DFT results

[r2SCAN] MgGeWO₆ (P3̄1c, no. 163): shortest Ge–O distance = 1.89 Å, shortest W–O distance = 1.92 Å, shortest Mg–O distance = 2.16 Å
[r2SCAN] Rh₂Ca₃Si₂ (Pbcm, no. 57): average Bader volume of Ca = 14.3 Å3, average Bader volume of Rh = 26.4 Å3, average Bader volume of Si = 25.4 Å3
[r2SCAN] PbSr₂O₄ (Pbam, no. 55): VB1–VB2 splitting = 0.00 eV
[r2SCAN] LuAgSe2 (P212121): electron effective mass for density of states calculations = 1.1 m₀, electron effective density of states (Nc) at 300 K = 2.8e+19 cm^-3, energy separation between the two lowest conduction bands = 0.01 eV, hole eff. mass = 0.62 m₀, m*_DOS,h = 0.63 m₀, effective valence band density of states (300 K) = 1.3e+19 cm^-3
[r2SCAN] YMg8Cu4 (I4/mmm): CIE 1976 lightness = 84, a* value = -1, yellowness (b*) = 1, CIE 1976 a,b chroma = 1
[r2SCAN] Al₈Hf (I4/mmm, no. 139): Fermi-level density of states = 0.48 per eV per atom
[r²SCAN+U+rVV10] MnAgCl₄ (C2/c, no. 15): m*_DOS,h = 2.7 m₀, effective valence band density of states (300 K) = 1.1e+20 cm^-3, ΔE to next VB (same spin) = 0.02 eV
[r²SCAN+rVV10] C₁₃H₉N₃O₂ (P2₁, no. 4): compression modulus = 13 GPa
[r²SCAN+rVV10 shifted to the HSE06 gap] RbGeClF₂ (P2₁/m, no. 11): E_onset (direct absorption, α = 1/μm) = 4.47 eV, calculated onset energy in excess of the band gap Eg = 0.02 eV, E_onset (direct absorption, α = 10/μm) = 4.85 eV, α_direct at λ = 589 nm = 0.00 per μm, ideal solar cell efficiency for a 0.5 μm thick absorber with direct absorption only = 0.0 %
[r²SCAN+U] V₃Ga₂O₈ (C2/c, no. 15): per-atom electron population of the occupied Ga(4s) states = 0.5, occupied Ga 4s band centre relative to the VBM = -7.66 eV, per-atom electron population of the occupied Ga(4p) states = 0.7, occupied Ga 4p band centre relative to the VBM = -5.71 eV, per-atom electron population of the occupied V(3d) states = 3.0, occupied V 3d band centre relative to the VBM = -3.02 eV
[r²SCAN+U] Cu₃YO₄ (Pm3̄n, no. 223): shortest Cu–O distance = 1.98 Å, shortest Y–O distance = 2.43 Å
[r2SCAN] LaRuZn3 (P21/m): per-atom electron population of the occupied Zn(3d) states = 10, EF-referenced center of mass of the occupied Zn 3d partial DOS = -7.51 eV
[r²SCAN+rVV10] La₄B₂CI₅ (C2/m, no. 12): average partial charge on lanthanum by Bader partitioning = 1.61 e, average partial charge on boron by Bader partitioning = -0.75 e, average partial charge on carbon by Bader partitioning = -1.37 e, average partial charge on iodine by Bader partitioning = -0.72 e
[r2SCAN] GaTi₄SiC₂ (P6̄m2, no. 187): Fermi-level density of states = 0.33 per eV per atom
[r2SCAN] Ga₂Fe₃ (R3̄m, no. 166): real part of the dielectric constant at a wavelength of 633 nm = -4.0, imaginary part of the dielectric function at 633 nm = 24
[r2SCAN] Zr2TiNi2Pd2As4 (Pm): average partial charge on zirconium by Bader partitioning = 1.64 e, average partial charge on titanium by Bader partitioning = 1.49 e, average partial charge on nickel by Bader partitioning = -0.20 e, average partial charge on palladium by Bader partitioning = -0.45 e, average partial charge on arsenic by Bader partitioning = -0.87 e
[r2SCAN] Sn₂Pt₉Y (P4/mmm, no. 123): partial DOS of Y 4d states at EF per eV and Y atom = 0.12, partial DOS of Pt 5d states at EF per eV and Pt atom = 0.52, partial DOS of Sn 5s states at EF per eV and Sn atom = 0.048, partial DOS of Sn 5p states at EF per eV and Sn atom = 0.12
[r²SCAN+U+rVV10] MnC₂O₄·2H₂O (C2/c, no. 15): pressure coefficient of the band gap dE_g/dP = -108 meV/GPa, calculated V(dE_g/dV) = 2.16 eV, calculated direct-gap volume deformation potential aV = 2.12 eV, fractional change in magnetic moment per fractional change in volume = 0.01, bulk modulus −V(∂P/∂V) = 20.1 GPa
[r2SCAN] La3W2N6 (I4/mmm): plasma frequency = 3.36 eV, rms Fermi velocity ⟨v_F²⟩^(1/2) = 4.15 ×10⁵ m/s, electrical resistivity times electron MFP = 20.7 ×10⁻¹⁶ Ω m², plasma frequency along the direction where it is lowest = 1.18 eV, maximum plasma frequency = 4.03 eV, resistivity × MFP along the best axis = 14.8 ×10⁻¹⁶ Ω m²
[HSE06] hedenbergite (FeCaSi₂O₆): max abs(m) in Fe atomic spheres = 3.49 Bohr magnetons
[r2SCAN] NpScCa₂N₄ (P2/m, no. 10): spin splitting between the valence band edges = 1.21 eV, energy separation between the spin-up and spin-down conduction band minima = 0.18 eV
[r²SCAN+rVV10] HfNTe (Pmmn): plasma frequency = 4.66 eV, rms Fermi velocity ⟨v_F²⟩^(1/2) = 8.40 ×10⁵ m/s, electrical resistivity times electron MFP = 21.4 ×10⁻¹⁶ Ω m², plasma frequency along the direction where it is lowest = 0.32 eV, maximum plasma frequency = 7.06 eV, resistivity × MFP along the best axis = 11.2 ×10⁻¹⁶ Ω m²
[HSE06] Ag₄TeO₅ (I4/m, no. 87): calculated E_gap = 0.9 eV
[r2SCAN] Rb3Ag2MgF9 (P-3m1): heat of formation = -2.5 eV per atom
[r²SCAN+U] CoNiF₄ (Cmmm, no. 65): effective valence band density of states (300 K) = 1.9e+21 cm^-3, ΔE to next VB (same spin) = 0.00 eV, magnitude of the VBM offset between spin channels = 0.53 eV
[r²SCAN shifted to the HSE06 gap + SOC] TlNa₂CsI₄ (P2/m, no. 10): long-wavelength refractive index = 1.97, ε_inf = 3.88, 589 nm refractive index = 2.06, Δn (long-wavelength limit) = 0.071, birefringence value (Δn) at λ = 589 nm = 0.091, V-number = 14
[r2SCAN] Al₂GaIr₂NiTi₃ (Amm2, no. 38): calculated E_gap = 0.0 eV
[r2SCAN] Zn₄Au₃Cu₄ (Immm, no. 71): plasma frequency = 7.03 eV, rms Fermi velocity ⟨v_F²⟩^(1/2) = 10.2 ×10⁵ m/s, electrical resistivity times electron MFP = 10.8 ×10⁻¹⁶ Ω m², plasma frequency along the direction where it is lowest = 6.54 eV, maximum plasma frequency = 7.70 eV, resistivity × MFP along the best axis = 9.49 ×10⁻¹⁶ Ω m²
[r²SCAN+rVV10] LiSbBr₄ (P2/m, no. 10): hole mass 12° off [101̄] = 0.45 m₀, hole mass 14° off [101] = 1.7 m₀, effective hole mass parallel to b = 2.6 m₀
[r²SCAN+rVV10] PaCs₂Br₅Cl (I4mm, no. 107): heat of formation = -2.0 eV per atom
[r2SCAN] Y3Mg3RhAu2 (P-62m): resistivity–mean free path product along the worst axis = 23.4 ×10⁻¹⁶ Ω m²
[r²SCAN+rVV10] C₁₈H₁₄BrN₃O₂ (P1̄, no. 2): average Bader volume of C = 9.4 Å3, average Bader volume of H = 6.1 Å3, average Bader volume of O = 18.8 Å3, average Bader volume of N = 11.5 Å3, average Bader volume of Br = 37.7 Å3